DFT results

B2Al2NAsP2 [C2, No. 5] | RPA@r2SCAN | formation energy from the elements: -0.46 eV per atom
Hf4GeC2P [P-6m2] | PET-OMAD-S (machine-learned potential) | formation energy from the elements: -1.05 eV per atom